Computed values

Formula; System; Theory; Remark; Infrared intensity per cell for polarization perpendicular to the surface [km/mol]
(110) face of zinc-blende ZnS covered with one H₂S per outermost zinc atom, with one in three molecules dissociated into SH and H; "band of the S-H stretch of hydrogen-bonded SH2 bonded to Zn (the lower in wavenumber of 2 such; one mode per cell), 1.2 nm² per periodic cell"; r2SCAN+rVV10; not checked against measurements; 0.1
β-Si₃N₄(0001) surface terminated with 6.0 NH₂ and 6.0 NH per nm²; band of the antisymmetric N-H stretch of NH2 bonded to Si (one mode per cell) at the reacting site after the step N-H* + HfCl4 → N-HfCl3* + HCl, 1.5 nm² per periodic cell; rev-vdW-DF2; "not checked against measurements; the product may have lower forms"; 1.3